In6AlP5Sb2 in R3m, #160 / MACE-MPA-0 (machine-learned potential) / bulk modulus B 57 GPa
Co5Ni2 in C2/m, #12 / PET-OMat-S (machine-learned potential) / bulk modulus B 171 GPa